Calculated properties

crystal, symmetry, system, method, remark, result
GdYAl2O6(210) surface, Pmn21, -, DFT-r2SCAN, -, γ_surf 1.75 J m⁻²
WMoSe2S2, P-6m2, -, HSE06+D3, -, mean atomic volume 17.8 Å^3/atom
SbSe, Cmce, -, DFT-HSE06, -, calculated direct gap E_g^dir 0.64 eV
DySb3Se6, P21/m, -, "r2SCAN with the gap of HSE06, with independent particles", -, "k (film, λ = 365 nm) 2.84; refractive index n of the film at 365 nm 3.49"
MnRuSn, P21/m, -, DFT-r2SCAN, -, magnetization M 0.00 μB per atom
As2SeS2, P21/c, -, r2SCAN+rVV10, -, r2SCAN Boltzmann-transport lattice thermal conductivity κ_l along the best-conducting direction at room temperature 2.31 W/m·K
tetragonal beta-Bi2O3, -, -, DFT-PBEsol, -, magnetization M 0.00 μB per atom
Ca3Mg6SnGeSi3(11-23) surface, P63, -, DFT-r2SCAN, may be polar, γ_surf 0.91 J m⁻²
2H-CuAlO2, P63/mmc, -, DFT-HSE06, -, calculated energy band gap 3.50 eV
MnGeP2(101) surface, I-42d, -, DFT-r2SCAN, -, γ_surf 1.15 J m⁻²
Nb2AlSiAs2, P-4m2, -, DFT-PBEsol, -, mass per unit volume 6.60 g/cm3; decomposition energy (negative if stable) 73 meV atom⁻¹; density of states at the Fermi level 0.36 per eV per atom
PtAsP, P213, temperature: 300, DFT-r2SCAN, -, c-axis lattice thermal conductivity at room temperature from the Boltzmann transport equation with r2SCAN 45.23 W/m·K
LiBiS2, Pnma, -, DFT-r2SCAN, -, magnetization M 0.00 μB per atom
Zr3Nb2Ge3, P63/mcm, spin-orbit: if heavy, DFT-r2SCAN, -, "r2SCAN square-wire resistivity ρ (w = 8 nm, T = 300 K, any SOC correction included) 40.7 μΩ cm"
WSeS, Pnnm, -, r2SCAN+D4, -, magnetization M 0.00 μB per atom
Tl2MgNiAl10F36, P-1, temperature: 300, DFT-HSE06, without scattering by spins, "κ_L along the highest-κ_L direction (BTE, HSE06, 300 K) 3.07 W/m·K; average isotopically pure lattice thermal conductivity at room temperature (BTE, HSE06) 2.60 W/m·K; aa component of the lattice thermal conductivity tensor at room temperature (phonon Boltzmann equation, DFT-HSE06) 2.60 W/m·K; κ_L along b at room temperature (BTE, HSE06) 2.71 W/m·K; c-axis κ_l at room temperature obtained by solving the BTE at the HSE06 level 3.05 W/m·K"
spinel ZnRh2O4, -, -, fully quasi-harmonic phonons in HSE06 (with r2SCAN's k-mesh correction), -, HSE06 fully quasi-harmonic mean linear CTE at room temperature 5.0 ×10⁻⁶ K⁻¹
LuCu2O4, I41/a, -, r2SCAN+U, -, mean atomic volume 10.5 Å^3/atom
VTc4Si3, I4/mcm, -, DFT-r2SCAN, -, bulk modulus B 270 GPa
CuPt-ordered In2AsP, -, temperature: 300, r2SCAN+rVV10, -, "r2SCAN Boltzmann-transport lattice thermal conductivity κ_l along the best-conducting direction at room temperature 32.88 W/m·K; mean κ_lat at room temperature with no phonon–isotope scattering (r2SCAN phonon BTE) 32.68 W/m·K; relative weight of four-phonon processes in the scattering of heat-conducting phonons at room temperature (r2SCAN Boltzmann transport) 32.0 %; r2SCAN BTE mean free path Λ_50 at 50% thermal conductivity accumulation at room temperature 695.9 nm; κ_L along a at room temperature (BTE, r2SCAN) 32.43 W/m·K; b-axis lattice thermal conductivity at room temperature from the Boltzmann transport equation with r2SCAN 32.43 W/m·K"
Mn3Co3Ge2Si, P-62m, -, DFT-r2SCAN, -, shear modulus 71 GPa; modulus of elasticity in tension 184 GPa
NaSrCaAu2, P42/mnm, elements: Ca and Sr, DFT-r2SCAN, -, ΔE for the lowest-energy Ca↔Sr site swap -0.03 eV
CaPdO3, Cmcm, -, DFT-HSE06, -, calculated direct gap E_g^dir 2.53 eV
Zn3GaO4, I-42m, -, linear response in r2SCAN, -, total EPC strength 0.30